DFT results

VSiC$_{2}$ [P3m1]
functional: SevenNet-0 (machine-learned potential)
incompressibility: 193 GPa

CsKO [F-43m], (110) surface, 7.0 Å film
functional: DFT-LDA
calculated band-gap energy: 0.95 eV